Within r2SCAN meta-GGA, ScIr₂Al₂ in P4/mbm, #127 is found to have a 3d orbital population per Sc atom (occupied states) of 1.8, a normalized first moment of the occupied Sc 3d projected density of states about EF of -2.38 eV, a 5d orbital population per Ir atom (occupied states) of 8.2, a normalized first moment of the occupied Ir 5d projected density of states about EF of -3.21 eV, a 3p orbital population per Al atom (occupied states) of 2.2 and a normalized first moment of the occupied Al 3p projected density of states about EF of -4.42 eV.

Within r2SCAN meta-GGA, La₃Y₂Ag₃ in Immm, #71 is found to have a volume-normalized absorption cross section of a small nanosphere in water (400–700 nm) of 24 μm²/μm³ and a volume-normalized absorption cross section of a small nanosphere in water (700–1350 nm) of 6.4 μm²/μm³.

Ba₄SbPCl₂ in P2/m, #10 was studied in HSE06 hybrid DFT, where its calculated direct gap Eg^dir equals 1.34 eV, its calculated electronic band gap Eg with SOC included equals 1.27 eV and its calculated lowest direct bandgap including spin-orbit interaction equals 1.27 eV.

Within r2SCAN meta-GGA, CaAl in Cmcm, #63 is found to have an electronic DOS at the Fermi energy of 0.61 per eV per atom.

Sr₂VMoO₆ in P4/mmm, #123 was studied in r²SCAN+U, where its total magnetic moment per atom equals 0.0 Bohr magnetons per atom.

RbK3(O2)4 in I4/mmm was studied in r2SCAN meta-GGA, where its calculated band gap equals 0.4 eV.

GdSb in Fm3̄m, #225 was studied in r²SCAN+rVV10, where its 5d-projected local density of states at the Fermi level per eV per gadolinium atom equals 0.12, its 4f-projected local density of states at the Fermi level per eV per gadolinium atom equals 0.018, its 5s-projected local density of states at the Fermi level per eV per antimony atom equals 0.00 and its 5p-projected local density of states at the Fermi level per eV per antimony atom equals 0.089.

Within r²SCAN+rVV10 shifted to the HSE06 gap, BaSrZnTe₃ in Pnma, #62 is found to have a refractive index at 589 nm for light polarized along a of 2.87, an index of refraction for b-polarized light (589 nm) of 2.88 and a refractive index nc at 589 nm of 2.85.

YAgSe₂ in P3m1, #156 was studied in HSE06 hybrid DFT, where its calculated direct gap Eg^dir equals 2.66 eV, its calculated electronic band gap Eg with SOC included equals 2.47 eV and its calculated lowest direct bandgap including spin-orbit interaction equals 2.54 eV.

Y₆AgS₄ in Cmcm, #63 was studied in r2SCAN meta-GGA, where its unscreened Drude plasma energy equals 2.61 eV, its minimum unscreened plasma energy over polarizations equals 1.86 eV, its lowest plasmon energy ħω_pl equals 12.81 eV, its plasmonic figure of merit −ε′/ε″ at 633 nm equals 0.70, its solar absorptivity of the opaque material equals 45 % and its visible transmittance T_vis at a film thickness of 10 nm equals 53 %.

Rh₄ZnB₃ in Pmmm, #47 was studied in r2SCAN meta-GGA, where its mean net atomic charge of Rh from Bader analysis equals -0.25 e, its mean net atomic charge of Zn from Bader analysis equals 0.46 e and its mean net atomic charge of B from Bader analysis equals 0.17 e.

Within r2SCAN meta-GGA, Ba₈InAl₂ in Immm, #71 is found to have an average volume per atom of 43 Å3/atom.

Within r²SCAN shifted to the HSE06 gap, Na₃MnRh₂S₆ in C2/m, #12 is found to have a calculated absorption onset relative to the band gap of 0.08 eV, an energy at which direct absorption first reaches 10 per micrometre of 1.10 eV, an α at 589 nm (direct transitions only) of 12 per μm and a theoretical maximum power conversion efficiency of a 0.5 μm thick solar cell from direct absorption of 22.5 %.

Within r2SCAN meta-GGA, La₂RhAl in Amm2, #38 is found to have a 5d-projected local density of states at the Fermi level per eV per lanthanum atom of 0.94, a 4f-projected local density of states at the Fermi level per eV per lanthanum atom of 0.085, a 4d-projected local density of states at the Fermi level per eV per rhodium atom of 0.29 and a 3p-projected local density of states at the Fermi level per eV per aluminum atom of 0.51.

ordered Sc₃SiSe₁.₅S₀.₅ in C2/m, #12 was studied in HSE06 hybrid DFT, where its calculated band gap equals 0.0 eV.

Within r2SCAN meta-GGA, Sc₃NiRh₂Ga₃ in P6̄2m, #189 is found to have an abs(CQ) for Ni of 15.1 MHz, a highest NQR transition frequency for Ni of 7.54 MHz, a Vzz(Rh) of 10.3 ×10²¹ V/m², an EFG asymmetry parameter η at the Rh site of 0.00, a Vzz(Ga) of 2.31 ×10²¹ V/m² and an EFG asymmetry parameter η at the Ga site of 0.35.